bare (100) face of TiN, surface Ti atom (bonded to 5 N, and to O of the adsorbate; 0.1 Å below the adsorbate-free surface's top heavy atom) beside intact adsorbed SiMe3(OMe), coverage 0.86 per nm² by PBEsol ΔSCF on r²SCAN+rVV10 geometries (remark: its lab check passed, but had no case like this) → core-level Ti 2p3/2 binding-energy shift (relative to the substrate's own line) 0.16 eV